Computed values

Formula, Symmetry, System, Method, Remark, γ_surf [J/m²]
wurtzite BeO, P63mc, (10-10) surface, r²SCAN+rVV10, -, 1.79
TiCuAg2, Pmmn, (201) slab, r²SCAN, -, 1.30
Ta3AsS6, P63/mcm, (0001) surface, GGA-PBEsol, -, 0.36
YCuI4, P4/nbm, (210) surface, r²SCAN+D4, -, 0.15
RuTeS, Pbca, (001) slab, r²SCAN, -, 0.86
Nd7Sc8ThO24, Pm, (10-1) slab, r²SCAN, -, 1.15
Ba4As2Te, Cc, (111) surface, r²SCAN+rVV10, may be polar, 0.66
Co3AlSi5, Imm2, "(101) slab, treated as non-magnetic", r²SCAN, -, 1.67
Zr4SnB2N2, P63mc, (10-11) slab, r²SCAN, -, 2.09
HfTiSi4, Amm2, (102) slab, r²SCAN, -, 1.52
Zr4AlC3, P63/mmc, (0001) slab, r²SCAN, -, 1.93
Pd2TaGa, Fm-3m, (211) surface, r²SCAN, -, 1.81
TlGa2N3, Cmc21, (100) slab, r²SCAN, -, 1.45
Y3AsSe3, Immm, (001) surface, r²SCAN+rVV10, -, 0.59
Pd16B3, C2/c, (111) slab, r²SCAN, -, 1.62
K2TiO3, Cc, (100) surface, r²SCAN, may be polar, 0.58